First-principles data

r²SCAN+rVV10 shifted to the HSE06 gap gives C20H8CoN6S8 [P-1] a n (λ = 589 nm, E at 34° to b) of 1.66, an index of refraction at 21° to the a-axis for a wavelength of 589 nm of 2.53 and a refractive index n for 589 nm light polarised at 25° to the c axis of 2.94.
r²SCAN+SOC gives KNaPa2O6 [R3] a spin splitting ΔEVB of 110 meV, a VB spin-splitting coefficient α of 0.69 eV Å, a conduction band spin-splitting energy of 18 meV and a conduction-band spin-splitting coefficient α of 0.11 eV Å.